Task: estimate the DFT (PBEsol) result for the Si2TiZr2 (100) surface in No. 127 (10.2 Å thick film).
Answer: E_vac − EF 3.54 eV